Relaxed structures from a DFT study of a free-standing (100) film of 8 cation layers cut from tetragonal (P42/nmc) Hf0.5Zr0.5O2; indexed on a 3.6 × 3.6 × 5.2 Å cell, Hf and Zr in alternate planes, with 1 × (3 O replaced by 2 N) on each face per 37 Å² cell

They can include metastable forms, forms that only their symmetry keeps from distorting, and reference structures, such as a clean host or a free molecule. Many lattices were held, and may come from another functional. Learned potentials proposed many of the starting structures, and made any amorphous part.

A film (8 Hf, 4 N, 26 O and 8 Zr atoms), relaxed in r2SCAN+rVV10:
46
Lattice="5.1805 0 0 0 7.1601 0 0 0 26.8" pbc="T T F"
O 0.795 5.4 6.986
O 3.277 5.45 6.988
N 1.203 1.786 7.154
Zr 2.038 3.686 7.38
Hf 1.961 7.056 7.439
Zr 4.609 5.344 8.54
O 3.509 0.211 8.746
N 3.559 3.39 8.723
Hf 5.136 1.847 9.037
O 0.916 3.78 9.064
O 0.858 6.987 9.078
O 1.461 1.807 10.567
O 4.119 5.435 10.586
Hf 2.577 3.568 10.673
O 4.049 1.766 10.802
Zr 2.55 7.152 10.814
O 1.65 5.351 11.003
Hf 5.178 5.372 12.388
O 1.03 0.044 12.503
O 1.021 3.533 12.494
O 3.652 3.643 12.461
O 3.605 7.12 12.544
Zr 5.15 1.781 12.573
Zr 2.615 3.596 14.227
O 4.114 1.733 14.339
O 1.565 1.843 14.306
O 1.553 5.332 14.296
O 4.16 5.417 14.256
Hf 2.587 0.005 14.412
O 0.935 0.025 15.796
O 3.717 3.61 15.998
Zr 0.034 5.384 15.985
Hf 0.008 1.809 16.126
O 1.123 3.569 16.233
O 3.647 7.101 16.214
O 1.669 1.596 17.736
O 1.728 5.549 17.722
Hf 2.63 3.529 17.763
N 4.207 1.986 18.078
O 4.257 5.165 18.054
Zr 3.158 0.032 18.26
Zr 0.547 1.69 19.42
Hf 0.624 5.48 19.361
N 1.382 3.589 19.646
O 1.791 7.136 19.814
O 4.489 7.086 19.812

A film (8 Hf, 4 N, 26 O and 8 Zr atoms), relaxed in r2SCAN+rVV10:
46
Lattice="5.1805 0 0 0 7.1601 0 0 0 27.3" pbc="T T F"
O 1.348 1.587 6.982
O 3.828 1.706 7.114
O 1.85 5.334 7.213
Hf 2.598 0.052 7.5
Zr 2.576 3.359 7.493
O 4.347 6.743 8.413
Hf 0.028 1.732 8.638
N 4.107 3.702 8.861
N 1.46 3.226 9.101
O 1.644 0.206 9.22
Zr 0.422 5.209 9.211
O 4.38 1.449 10.538
O 1.983 5.246 10.596
Hf 2.997 3.493 10.664
O 4.505 5.601 10.953
Zr 2.878 7.109 11.027
O 1.958 1.836 11.356
O 4.185 3.432 12.382
Zr 0.302 1.83 12.52
O 1.467 6.848 12.545
O 4.03 0.182 12.906
O 1.418 3.797 12.942
Hf 0.026 5.296 12.903
Hf 2.567 0.084 14.397
O 1.175 1.584 14.358
O 3.743 5.198 14.394
Zr 2.29 3.55 14.78
O 1.125 5.693 14.755
O 3.587 1.948 14.918
O 0.635 3.544 15.944
Zr 4.895 5.431 16.273
O 3.268 6.939 16.347
Hf 4.776 1.887 16.636
O 0.61 0.134 16.703
O 3.393 3.931 16.762
Zr 2.17 0.171 18.089
O 0.948 5.174 18.08
N 1.133 2.155 18.199
N 3.665 1.678 18.438
Hf 2.565 3.648 18.662
O 3.425 5.798 18.888
Zr 0.016 2.02 19.806
Hf 5.175 5.328 19.8
O 0.742 0.046 20.087
O 3.945 3.673 20.186
O 1.244 3.793 20.318

A film (8 Hf, 4 N, 26 O and 8 Zr atoms), relaxed in r2SCAN+rVV10:
46
Lattice="5.1805 0 0 0 7.1601 0 0 0 27.1" pbc="T T F"
O 1.178 1.648 7.001
O 3.668 1.673 7.039
N 1.576 5.29 7.253
Hf 2.377 0.028 7.468
Zr 2.42 3.366 7.457
Hf 5 1.709 8.586
O 4.028 6.82 8.608
N 3.959 3.666 8.832
O 1.305 3.183 9.104
Zr 0.303 5.234 9.063
O 1.389 0.218 9.181
O 4.307 1.501 10.536
O 1.838 5.22 10.456
Hf 2.937 3.525 10.727
O 4.341 5.52 10.929
Zr 2.826 7.086 10.871
O 1.899 1.835 11.268
O 4.163 3.418 12.372
O 1.442 6.837 12.431
Zr 0.255 1.793 12.452
O 4.008 0.161 12.792
O 1.443 3.815 12.801
Hf 0.012 5.307 12.809
Hf 2.574 0.067 14.292
O 1.143 1.558 14.3
O 3.759 5.212 14.308
Zr 2.332 3.581 14.649
O 3.605 1.956 14.727
O 1.145 5.696 14.67
O 0.688 3.539 15.833
Zr 4.942 5.448 16.23
O 3.427 7.014 16.171
Hf 4.83 1.848 16.373
O 0.749 0.153 16.645
O 3.461 3.872 16.564
O 1.199 5.155 17.919
Zr 2.284 0.139 18.037
O 1.283 2.189 17.996
N 3.81 1.707 18.269
Hf 2.769 3.664 18.515
O 3.742 5.713 18.491
Zr 0.168 2.007 19.643
Hf 0.211 5.345 19.632
N 1.012 0.082 19.847
O 1.41 3.725 20.099
O 4.101 3.7 20.061

A film (8 Hf, 4 N, 26 O and 8 Zr atoms), relaxed in r2SCAN+rVV10:
46
Lattice="5.1805 0 0 0 7.1601 0 0 0 27.7" pbc="T T F"
O 0.936 1.502 7.022
O 3.406 1.601 7.022
N 1.328 5.18 7.304
Zr 2.15 3.246 7.443
Hf 2.14 7.061 7.525
O 3.946 6.657 8.325
Hf 4.714 1.59 8.569
N 3.707 3.594 8.794
O 1.067 3.044 9.117
Zr 0.002 5.121 9.052
O 1.165 0.059 9.284
O 3.582 1.377 10.261
Hf 2.663 3.368 10.654
O 1.228 5.012 10.818
O 3.791 5.493 10.847
Zr 2.367 7.077 11.088
O 1.457 1.865 11.513
O 4.02 3.289 12.157
Hf 4.958 5.232 12.548
O 3.797 0.223 12.753
O 1.195 6.788 12.814
Zr 0.064 1.794 12.974
O 1.002 3.8 13.393
O 3.62 5.205 14.064
Hf 2.669 7.134 14.522
O 1.232 1.526 14.699
O 3.797 2.079 14.677
Zr 2.419 3.691 14.839
O 1.511 5.662 15.395
O 4.029 7.13 16.041
Hf 4.992 1.859 16.443
O 3.951 3.922 16.493
O 1.366 3.348 16.643
Zr 0.041 5.617 16.844
O 1.052 0.432 17.298
Hf 2.679 3.775 18.198
N 3.938 1.948 18.294
N 3.643 5.703 18.481
O 1.07 5.176 18.612
Zr 2.447 0.324 18.849
O 1.618 2.454 19.364
Zr 4.977 1.945 20.068
Hf 4.86 5.713 20.065
O 1.03 0.112 20.281
O 3.755 0.293 20.548
O 4.479 3.83 20.678

A film (8 Hf, 4 N, 26 O and 8 Zr atoms), relaxed in r2SCAN+rVV10:
46
Lattice="5.1805 0 0 0 7.1601 0 0 0 27.3" pbc="T T F"
O 2.283 1.778 7.003
O 1.182 5.392 7.306
O 3.643 5.39 7.686
Zr 2.333 3.681 7.752
Hf 2.341 7.073 7.78
Zr 5.099 5.396 9.122
N 1.027 0.037 9.286
O 3.63 0.316 9.296
O 3.62 3.282 9.304
N 1.032 3.573 9.286
Hf 5.144 1.801 9.73
O 3.972 5.371 10.969
Hf 2.486 3.62 11.098
Zr 2.503 7.14 11.146
O 1.432 1.807 11.236
O 1.416 5.375 11.234
O 4.005 1.799 11.359
Hf 5.005 5.387 12.821
O 3.516 3.713 12.918
O 0.909 3.617 12.973
O 3.486 7.041 12.956
O 0.929 7.128 13.023
Zr 5.152 1.773 13.107
O 1.516 1.842 14.7
Zr 2.544 3.602 14.7
O 4.108 5.426 14.728
O 4.043 1.716 14.81
O 1.515 5.319 14.887
Hf 2.507 7.145 14.857
O 0.852 0.059 16.249
O 3.63 3.602 16.479
Zr 5.152 5.397 16.466
Hf 5.066 1.804 16.64
O 1.027 3.537 16.719
O 3.563 7.093 16.697
O 1.554 1.578 18.228
Hf 2.522 3.521 18.239
O 1.603 5.546 18.193
O 4.136 5.151 18.546
N 4.091 1.976 18.567
Zr 3.046 0.015 18.737
Hf 0.508 5.468 19.843
Zr 0.439 1.677 19.909
N 1.274 3.58 20.125
O 1.68 7.118 20.297
O 4.377 7.077 20.294

A film (8 Hf, 4 N, 26 O and 8 Zr atoms), relaxed in r2SCAN+rVV10:
46
Lattice="5.1805 0 0 0 7.1601 0 0 0 27.9" pbc="T T F"
O 2.539 1.722 6.996
O 1.382 5.341 7.379
Zr 2.586 3.654 7.686
O 3.834 5.47 7.777
Hf 2.531 7.088 7.918
O 3.944 3.304 9.206
N 1.331 3.396 9.209
Zr 0.157 5.207 9.172
N 1.109 7.101 9.393
O 3.649 0.507 9.49
Hf 0.124 1.759 9.84
O 3.925 5.376 10.893
Hf 2.721 3.516 10.953
O 1.298 5.074 11.207
Zr 2.412 6.911 11.245
O 1.617 1.798 11.355
O 4.278 2.18 11.505
Hf 4.904 5.328 12.843
O 0.989 6.95 12.804
O 3.199 4.051 12.905
O 3.603 7.076 12.982
Zr 0.179 1.621 13.204
O 0.598 3.638 13.525
O 1.977 1.738 14.379
Zr 2.397 3.754 14.698
O 4.154 5.461 14.921
O 4.557 1.326 14.998
Hf 2.853 0.048 15.06
O 1.588 5.586 15.097
O 3.481 3.197 16.397
O 0.961 3.578 16.548
O 1.279 0.302 16.694
Zr 0.166 5.625 16.657
Hf 5.038 1.861 16.949
O 3.833 0 17.01
Hf 2.455 3.617 18.063
O 4.109 4.871 18.413
N 1.47 5.436 18.508
Zr 2.424 0.168 18.729
N 1.25 1.978 18.692
O 3.817 2.074 18.697
Hf 0.05 5.449 19.984
O 3.928 7.067 20.123
Zr 5.176 1.722 20.217
O 1.198 0.034 20.526
O 0.044 3.654 20.904

A film (8 Hf, 4 N, 26 O and 8 Zr atoms), relaxed in r2SCAN+rVV10:
46
Lattice="5.1805 0 0 0 7.1601 0 0 0 27.3" pbc="T T F"
O 2.252 1.775 7.015
O 1.194 5.382 7.294
O 3.657 5.389 7.675
Zr 2.347 3.682 7.755
Hf 2.348 7.062 7.772
Zr 5.097 5.39 9.124
N 1.051 0.016 9.289
O 3.66 0.309 9.283
O 3.657 3.274 9.278
N 1.071 3.598 9.318
Hf 0.004 1.804 9.716
O 4.012 5.341 10.969
Hf 2.512 3.638 11.11
Zr 2.547 7.13 11.121
O 1.465 1.786 11.205
O 4.02 1.818 11.339
O 1.453 5.4 11.311
O 0.966 3.563 12.905
Hf 5.066 5.397 12.922
O 3.534 7.004 12.933
O 3.573 3.733 12.951
O 0.971 0.032 13.069
Zr 5.142 1.787 13.067
O 3.981 1.687 14.726
Zr 2.508 3.634 14.682
O 1.391 5.306 14.692
O 1.414 1.887 14.83
O 3.979 5.457 14.808
Hf 2.465 7.136 14.816
O 0.83 7.145 16.221
Hf 5.093 1.777 16.498
O 3.596 3.496 16.45
Zr 5.044 5.379 16.57
O 3.537 0.094 16.69
O 0.988 3.603 16.723
O 1.557 1.605 18.181
Hf 2.493 3.632 18.22
O 1.533 5.587 18.203
O 4.109 1.994 18.525
N 4.061 5.166 18.534
Zr 3.02 7.119 18.716
Zr 0.482 1.691 19.863
Hf 0.416 5.486 19.85
N 1.247 3.596 20.102
O 1.653 0.009 20.285
O 4.353 0.035 20.274
